Simulation summary

Crystal	Symmetry	System	Functional	Remark	Electron work function [eV]
(10-10)-oriented Ca3PdIn3Sn2 surface	P-62m	13.1 Å film	PBEsol	-	3.46
(10-10)-oriented In2GaP2As surface	P-3m1	9.9 Å film	PBEsol	-	4.18
(010)-oriented Ca3YZr2N6 surface	C2/m	15.1 Å film	HISS	-	4.11
Ru2Co3	-	(001)-oriented slab, about 13 Å thick ({110} on the underlying cubic axes), with Cu for the outermost Ru	PBEsol	-	4.54
(10-10)-oriented HfRuGa surface	P-62m	6.1 Å film	PBEsol	-	4.31
(010)-oriented Sr2CaGa2Ge2 surface	Immm	6.9 Å film	r²SCAN-L	-	3.38
La3B2N4	-	(100) film, about 7 Å thick	PBEsol+D3(BJ)	-	2.75
HfSnS2Te2	P2/m	two-dimensional (2D) nanosheet, 1 layer	r²SCAN+rVV10	doubtful	5.47
(11-20)-oriented Co3Ag2Cu2 surface	R3m	3.9 Å film	r²SCAN	-	4.30
(001)-oriented Zr2O surface	P42/mnm	6.5 Å film	vdW-DF3-opt2	-	3.52
(100)-oriented WSi2C3 surface	I-4m2	9.3 Å film	r²SCAN	-	5.09
Hf4Rh3Zn	I4/mmm	(100) surface, 9.2 Å film	r²SCAN	-	4.07
(110)-oriented Cu5Al4 surface	I4/mmm	22.2 Å film	r²SCAN	-	4.52
Sr2CaMg3	-	(110)-oriented slab, about 9 Å thick (on the ordered crystal's own axes), with Na for the outermost Ca	r²SCAN	-	2.89
(11-20)-oriented FeCo6Pd surface	P3m1	3.8 Å film	HSE06	doubtful: the run may have ended in a false, metastable or unconverged electronic or spin state	4.23
(110)-oriented MnP-type WP surface	Pnma	7.0 Å film	HSE06	-	4.68